Within DFT-r2SCAN, KRbNa₂ZrS₃Se in Cm is found to have an average distance between Rb and its 4 nearest neighbours of 3.455 Å and an average distance between K and its 4 nearest neighbours of 3.178 Å.